First-principles data

- Nd5Bi4Te [I4/m]: r2SCAN lowest principal value of ρe-ph at 300 K from the r2SCAN functional 28.75 μΩ-cm
- ullmannite-type PdSbTe: r2SCAN lowest principal value of ρe-ph at 300 K from the r2SCAN functional 28.90 μΩ-cm, ρ_max/ρ_min over crystal directions in r2SCAN 1.00, ρph(77 K) from Ziman's formula with r2SCAN 5.61 μΩ-cm, phonon-limited temperature coefficient of resistivity α (r2SCAN, 300 K) 0.348 % per K, Drude relaxation time at 300 K (r2SCAN) 12.3 fs, plasma energy ħω_p (r2SCAN) 3.71 eV
- Ti2AlB2 [P-6m2]: r2SCAN lowest principal value of ρe-ph at 300 K from the r2SCAN functional 10.96 μΩ-cm, ρ_max/ρ_min over crystal directions in r2SCAN 2.74, ρph(77 K) from Ziman's formula with r2SCAN 0.81 μΩ-cm, phonon-limited temperature coefficient of resistivity α (r2SCAN, 300 K) 0.439 % per K, Drude relaxation time at 300 K (r2SCAN) 22.6 fs, plasma energy ħω_p (r2SCAN) 3.95 eV
- Ho4Ir7Ge6 [Im-3m]: r2SCAN lowest principal value of ρe-ph at 300 K from the r2SCAN functional 41.64 μΩ-cm
- Pr2Ni3Ge5 [Ibam]: r2SCAN lowest principal value of ρe-ph at 300 K from the r2SCAN functional 23.29 μΩ-cm
- Sr2Pd3Bi5 [Cmc21]: r2SCAN lowest principal value of ρe-ph at 300 K from the r2SCAN functional 129.10 μΩ-cm
- Hf5Al2C3 [R-3m]: r2SCAN lowest principal value of ρe-ph at 300 K from the r2SCAN functional 14.04 μΩ-cm
- KCu2Se2 [I4/mmm]: r2SCAN lowest principal value of ρe-ph at 300 K from the r2SCAN functional 33.09 μΩ-cm
- CaTbPt6 [P4/mmm]: r2SCAN lowest principal value of ρe-ph at 300 K from the r2SCAN functional 16.54 μΩ-cm, ρ_max/ρ_min over crystal directions in r2SCAN 1.09, ρph(77 K) from Ziman's formula with r2SCAN 3.47 μΩ-cm, phonon-limited temperature coefficient of resistivity α (r2SCAN, 300 K) 0.345 % per K, Drude scattering time τ at 300 K 9.9 fs, plasma energy ħω_p (r2SCAN) 5.40 eV
- Ti2GeN [P63/mmc]: r2SCAN lowest principal value of ρe-ph at 300 K from the r2SCAN functional 15.28 μΩ-cm, ρ_max/ρ_min over crystal directions in r2SCAN 2.73, ρph(77 K) from Ziman's formula with r2SCAN 2.03 μΩ-cm, phonon-limited temperature coefficient of resistivity α (r2SCAN, 300 K) 0.416 % per K, Drude relaxation time at 300 K (r2SCAN) 9.4 fs, plasma energy ħω_p (r2SCAN) 5.20 eV
- Au3Tl2Te2 [I213]: r2SCAN lowest principal value of ρe-ph at 300 K from the r2SCAN functional 66.44 μΩ-cm, ρ_max/ρ_min over crystal directions in r2SCAN 1.00, ρph(77 K) from Ziman's formula with r2SCAN 16.09 μΩ-cm, phonon-limited temperature coefficient of resistivity α (r2SCAN, 300 K) 0.336 % per K, Drude relaxation time at 300 K (r2SCAN) 7.5 fs, plasma energy ħω_p (r2SCAN) 3.13 eV
- scandium digermanide [Cmcm]: r2SCAN lowest principal value of ρe-ph at 300 K from the r2SCAN functional 13.59 μΩ-cm, ρ_max/ρ_min over crystal directions in r2SCAN 2.43, ρph(77 K) from Ziman's formula with r2SCAN 2.95 μΩ-cm, phonon-limited temperature coefficient of resistivity α (r2SCAN, 300 K) 0.363 % per K, Drude relaxation time at 300 K (r2SCAN) 8.1 fs, plasma energy ħω_p (r2SCAN) 5.58 eV